formula	symmetry	theory	computed Eg^KS(rutile phase) − Eg^KS(initial phase) [eV]	relative change in volume on going to the rutile phase [%]
orthorhombic CaCl2	#58	the relaxation of a second structure type (r2SCAN)	-0.10	1.4
SrBr2 (strontium bromide)	#61	the relaxation of a second structure type (r2SCAN)	-0.14	15.7